First-principles data

Zn-Ge co-doped wurtzite GaN with 4.17% Zn and 4.17% Ge on the cation sites, 0 GPa, Ga44Zn2Ge2N48 quasirandom supercell, single configuration
functional: r²SCAN
remark: not checked against measurements
electromechanical coupling kt²: 1.4 %

a free-standing (101) film of 12 cation layers cut from polar orthorhombic (Pca21) ZrO2, polar axis c, with 3 H2O taken up on each face and 1 × (H⁺ taken off on the positive face and H⁺ added on the negative face) per 37 Å² cell
functional: LDA on r2SCAN+rVV10 geometries
remark: not checked against measurements
surface energy (mean of both faces, relative to the crystal and free H2O at 0 K): -0.46 J/m²
energy relative to the bulk monoclinic (P21/c) phase and free H2O at 0 K: -48.4 meV per cation
energy of the crystal that it was cut from relative to the bulk monoclinic (P21/c) phase: 40.1 meV per cation

rutile TiO2 with 2 Al for Ti and 1 O vacancy in 8 formula units, lowest arrangement found, (101) film strained 50% of the way to the lattice of MoO2, space group P1, the ideal rutile cell's axes
functional: r2SCAN+rVV10
remark: not checked against measurements
lattice constant a: 4.563 Å
lattice constant b: 4.692 Å
lattice constant c: 2.933 Å
volume per formula unit: 31.37 Å³
largest deviation of a cell angle from 90°: 1.9 degrees

gaseous ZrF2(OH)2, name: difluorodihydroxozirconium
functional: PBE0-D3(BJ)//ωB97X-D3(BJ)
remark: not checked against measurements; the ion is at best metastable
anion vertical detachment energy: 1.23 eV

CH2C(O)CHC(CH2)O/Mo(321)
functional: rev-vdW-DF2
net Bader charge on the adsorbate: -1.91 e
work function change on adsorption (one adsorbate per 1.11 nm²): -0.11 eV
highest harmonic wavenumber of the adsorbate: 3078 cm-1

Al(CH3CH(CH2)CH3)Cl2 fragment on the aluminum/Sc-terminated Al3Sc(111) surface
functional: RPBE//rev-vdW-DF2
remark: the same calculation in rev-vdW-DF2 missed its lab check
adsorption energy (negative if bound): -0.61 eV
formation energy (against Al(s), CH4(g), HCl(g) and H2(g)): 0.44 eV

gaseous ZrCl2(OtBu), name: (tert-butoxo)dichlorozirconium
functional: ωB97X-D3(BJ)
Hirshfeld charge on the Zr atom: 0.58 e
Hirshfeld charge on each Cl atom: -0.24 e
Hirshfeld charge on the tert-butoxo ligand: -0.11 e
Hirshfeld spin population on the Zr atom: 0.95
Hirshfeld spin population on each Cl atom: 0.01
Hirshfeld spin population on the tert-butoxo ligand: 0.01

HF on GaN(0001) with 75% of top Ga sites capped by NH2 and 25% by NH3, non-dissociative adsorption, θ = 0.95 nm⁻²
functional: HSE06-D3//r2SCAN+rVV10
remark: not checked against measurements; the slab has an unscreened polarization field; at best metastable, as a reacted form is lower in r2SCAN+rVV10
adsorption energy (negative if bound): -0.46 eV

MgCl2 surface with (10-14) orientation, reaction Mg* + Cl* + H2(g) → MgH* + HCl(g) at a top Mg atom (originally bonded to 5 Cl), 1.56 nm² supercell
functional: RPBE//r2SCAN+rVV10
remark: not checked against measurements
reaction energy of the ligand's uptake: 1.82 eV

aqueous [Co(C2H4NO2)2(H2O)2] complex, octahedral, quartet, ligand bound by 2 amine N and 2 carboxyl O; ligand, in any protonation state: glycinate
functional: B3LYP-D4/C-PCM with no outer waters
O-H bond length of the most positive H: 0.971 Å
zero-point energy: 494.6 kJ/mol
coordination number of Co: 6

gaseous Ru(CO), name: carbonylruthenium
functional: ωB97M-V//ωB97X-D3(BJ)
remark: not checked against measurements; unsure, as CCSD(T) disagrees; spin-contaminated
vertical electron affinity: 0.86 eV

overlayer of CHC on Si-terminated C54-phase TiSi2(111), supercell area of 1.36 nm²
functional: rev-vdW-DF2
remark: the surface itself rearranges
work function (8.8 per nm²): 4.04 eV
mean Bader charge per adsorbate (8.8 per nm²): -2.06 e
work function (11.7 per nm²): 3.65 eV
mean Bader charge per adsorbate (11.7 per nm²): -1.63 e

gas-phase reaction SiHBr3 → SiBr2 + HBr
functional: r2SCAN+rVV10//PBE0-D3(BJ)
remark: the same calculation in ωB97M-V missed its lab check on main-group barriers
activation enthalpy at 298 K (one step): 232.2 kJ/mol

Cl-terminated Si(001)-(2×1), reaction SiH4(g) + Cl* → SiH3* + HCl(g) (exchange with a surface group; the two bonds swap partners) at a surface Ge atom next to Ge, 2.36 nm² supercell
functional: r2SCAN+rVV10
remark: not checked against measurements; other bonds change too
activation barrier (from the adsorbed state): 1.59 eV
transition-state energy (relative to the separated reactants): 1.45 eV
reverse barrier (from the adsorbed products): 1.14 eV

amorphous In-Ga-Zn-O (In:Ga:Zn = 2:2:1), 10 non-hydroxyl O atoms (those within 4 Å of the defect) at interstitial H (charge -1; as a hydroxyl; nearest metals Ga at 2.3 Å, In at 2.6 Å, In at 2.7 Å, Ga at 2.7 Å and In at 2.9 Å)
functional: r²SCAN
remark: not checked against measurements; a learned potential made the glass; the structure isn't a minimum in HSE06; metals trap two of the electrons, and in HSE06 such forms are almost never as stable as charge +1; without the cell's charged background, about 0.2 eV higher per unit of positive charge
mean initial-state O 1s binding-energy shift (relative to the same atoms without the defect): 0.02 eV

beta-Si3N4 (P63/m), Li substituting for Si
functional: HSE06
emission width at 300 K (electron capture at charge -2): 0.72 eV

amorphous In-Ga-Zn oxide (In:Ga:Zn = 2:1:2), In atom (bonded to 5 O and 1 H; to 6 O without the defect; 1.88 Å from the defect) at an O vacancy holding two H (charge 0; as two H on metals; the missing O was bonded to 3 In and 1 Ga; nearest metals Ga at 1.9 Å, In at 2.3 Å, In at 2.6 Å, In at 2.6 Å and Ga at 3.3 Å)
functional: LAK on r2SCAN geometries
remark: such values missed their lab check, which had only other elements; a learned potential made the glass
quadrupole coupling C_Q of ¹¹⁵In: -223 MHz

a-InGaZnO4, Ga atom (bonded to 4 O; 2.80 Å from the defect) at interstitial H (charge +1; as a hydroxyl; nearest metals Ga at 2.4 Å, In at 2.6 Å, Ga at 2.8 Å, Ga at 2.9 Å and Zn at 3.0 Å)
functional: r²SCAN
remark: not checked against measurements; a learned potential made the glass; includes a lasting rearrangement of the glass; without the cell's charged background, about 0.2 eV higher per unit of positive charge; with the core hole its sign may differ
initial-state Ga 1s binding-energy shift (relative to its element's mean in the defect-free film): -0.22 eV
initial-state Ga 1s binding-energy shift (relative to the same atom without the defect): 0.09 eV

amorphous In-Ga-Zn-O (In:Ga:Zn = 5:1:6), O atom (bonded to 2 In and 2 Zn; 3.03 Å from the defect) at an O vacancy holding one H (charge -1; as H on metal; the missing O was bonded to 2 In and 2 Zn; nearest metals Zn at 1.8 Å, In at 2.0 Å, Zn at 2.3 Å, In at 2.7 Å and In at 3.7 Å)
functional: r²SCAN
remark: not checked against measurements; a learned potential made the glass; it may ionize in a larger cell; metals trap two of the electrons, and in HSE06 such forms are almost never as stable as charge +1; without the cell's charged background, about 0.2 eV higher per unit of positive charge; with the core hole its sign may differ
initial-state O 1s binding-energy shift (relative to its element's mean in the defect-free film): 0.26 eV
initial-state O 1s binding-energy shift (relative to the same atom without the defect): -0.06 eV

hydroxylated α-Al2O3(0001), with 15.3 bridging OH per nm², band of the Al-O stretch of OH bonded to two Al and Hf (mixed with the skeletal bend at Al bonded to six O; the higher in wavenumber of 2 such; one mode per cell) at the reacting site after the step O-H* + O-HfCl3* → (O)2HfCl2* + HCl (earlier: HfCl4 binds at O-H and loses Cl as HCl), 1.4 nm² cell
functional: GGA-PBEsol
remark: the product may have lower forms
mean length of the stretching bonds: 1.822 Å

interstitial O in amorphous In-Ga oxide (In:Ga = 1:1), at a site where it rests at charge 0 as a peroxide ion, with O bonded to Ga at 1.97 Å, In at 2.23 Å, In at 2.53 Å, and O bonded to Ga at 1.85 Å, In at 2.34 Å
functional: r²SCAN
remark: a learned potential made the glass; not checked against measurements, and a related check on crystals missed; a single hole may be bound too weakly; one site in one model
effective correlation energy U: -0.65 eV

isolated neutral As–Au atom pair, energetically most favorable electronic state identified
functional: scalar-relativistic r2SCAN
highest occupied orbital energy (1.4 Å apart): -5.35 eV
highest occupied orbital energy (1.5 Å apart): -5.31 eV
highest occupied orbital energy (1.6 Å apart): -5.30 eV
highest occupied orbital energy (1.8 Å apart): -5.36 eV
highest occupied orbital energy (2 Å apart): -5.50 eV
highest occupied orbital energy (2.2 Å apart): -5.66 eV

amorphous In-Ga-Zn-O (In:Ga:Zn = 3:1:2), Ga atom (bonded to 4 O; 3.35 Å from the defect) at an O vacancy holding one H (charge -1; as H on metal; the missing O was bonded to 1 In, 1 Ga and 2 Zn; nearest metals Zn at 1.9 Å, Ga at 1.9 Å, Zn at 2.4 Å, In at 3.2 Å and Ga at 3.4 Å)
functional: r²SCAN
remark: not checked against measurements; a learned potential made the glass; it may ionize in a larger cell; metals trap two of the electrons, and in HSE06 such forms are almost never as stable as charge +1; without the cell's charged background, about 0.2 eV higher per unit of positive charge; with the core hole its sign may differ
initial-state Ga 1s binding-energy shift (relative to its element's mean in the defect-free film): 0.11 eV
initial-state Ga 1s binding-energy shift (relative to the same atom without the defect): 0.18 eV

an O vacancy in amorphous Ga-Zn oxide (Ga:Zn = 5:1), mean over sites
functional: DD-PBE0 + transition-state theory with r2SCAN prefactors
remark: a learned potential made the glass; not checked against measurements; in r2SCAN it would probably ionise first at most sites; a larger cell would probably lower r2SCAN's barrier at most sites
log10 of the lowest-barrier hop's rate per second (charge 0, the vacancy moves, at 100 °C): -14.1
log10 of the lowest-barrier hop's rate per second (charge 0, the vacancy moves, at 250 °C): -6.0
log10 of the lowest-barrier hop's rate per second (charge 0, the vacancy moves, at 400 °C): -1.5

wurtzite GaN with Sc on 16.7% of the cation sites, (0001) film at -1% biaxial strain, one quasi-random Ga40Sc8N48 cell, uniform polarization reversal through the layered hexagonal structure
functional: LDA
remark: the same calculation in r2SCAN+rVV10 missed its lab check; real films switch at far lower fields
intrinsic coercive field from the path's steepest slope (forward): 39.7 MV/cm
intrinsic coercive field from the path's steepest slope (backward): 40.0 MV/cm

non-crystalline TiO2 with 4.1 surface OH groups per square nanometer, reaction Ru(chd)(CO)3 → Ru(chd)(CO)2* + CO (Ru(chd)(CO)3 = tricarbonyl(1,3-cyclohexadiene)ruthenium), 1.46 nm² slab cell, gas phase at 10 Pa
functional: transition-state theory on r2SCAN+rVV10
remark: this method missed its lab check on sticking probabilities; a lower path may exist; one patch of a glass that a learned potential made
log10 of the net rate per site in s⁻¹, ignoring competing reactions (150 °C): -10.6
log10 of the net rate per site in s⁻¹, ignoring competing reactions (250 °C): -8.8
log10 of the net rate per site in s⁻¹, ignoring competing reactions (350 °C): -7.5
log10 of the net rate per site in s⁻¹, ignoring competing reactions (450 °C): -6.6

the gas-phase reaction Sr(dmamp)2 → Sr(dmamp) + dmamp, dmamp: 1-dimethylamino-2-methyl-2-propoxo
functional: r2SCAN-D4//PBE0-D3(BJ)
remark: not checked against measurements
bond dissociation enthalpy at 298 K: 386.8 kJ/mol

gaseous Pt(CO)2(OH2)⁻, doublet, in loosely held pieces, anion of: aquadicarbonylplatinum
functional: ωB97X-D3(BJ)
Hirshfeld charge on the Pt atom: -0.20 e
Hirshfeld spin population on the Pt atom: 0.14

initially bare InP(110), after adsorbing 12.2 H per nm², reaction 1/2 H2(g) → H(surface), 1.47 nm² cell
functional: RPBE//r2SCAN+rVV10
remark: r2SCAN+rVV10 missed its lab check on metals; a rebuilt layer, which a real surface needn't reach
mean reaction energy (from zero up to this coverage): 0.06 eV
mean reaction energy (from 10.9 per nm² up to this coverage): 0.36 eV

Si(CH3)3(OC(CH3)(CHC(CH3)(O)))/Ru(0001)
functional: rev-vdW-DF2
shortest bond from adsorbate C to surface Ru: 2.13 Å
shortest bond from adsorbate O to surface Ru: 2.15 Å
longest C-C bond length within the adsorbate: 1.51 Å
longest C-O bond length within the adsorbate: 1.44 Å
O-Si bond length within the adsorbate: 1.72 Å
longest Si-C bond length within the adsorbate: 1.87 Å

the reaction Co(CH2CHCH2)(CO)3* + H* → Co(CO)3* + CH3CHCH2* on Co/Si-terminated CoSi(100)
functional: harmonic transition-state theory on RPBE//rev-vdW-DF2
remark: the saddle is only one stage's, and another may be higher; DFT didn't follow the whole path
log10 of the forward rate constant in s⁻¹ (200 °C, per site at unit coverages): 7.0
log10 of the forward rate constant in s⁻¹ (300 °C, per site at unit coverages): 8.2
log10 of the forward rate constant in s⁻¹ (400 °C, per site at unit coverages): 9.1
log10 of the backward rate constant in s⁻¹ (300 °C, per site at unit coverages): -11.5

amorphous In-Ga-Zn-O (In:Ga:Zn = 3:1:1), O atom (bonded to 3 In and 1 Zn; 3.03 Å from the defect) at an O vacancy holding one H (charge +1; as H on metal; the missing O was bonded to 2 In and 2 Zn; nearest metals Zn at 2.0 Å, In at 2.1 Å, In at 2.4 Å, Zn at 2.6 Å and Zn at 3.1 Å)
functional: LAK on r2SCAN geometries
remark: such values missed their lab check; a learned potential made the glass
quadrupole coupling C_Q of ¹⁷O: 2.99 MHz